DFT results

Compound  Symmetry  Theory  Result
TbMoSi  Pmmn  r2SCAN meta-GGA  energy of formation -0.6 eV/atom
KMg2(BF4)F4  P2_1/m  r2SCAN meta-GGA  net moment 0.0 μB/atom